r²SCAN run on Nb16O (P4/mmm), no spin finished: formation energy = -0.24 eV/atom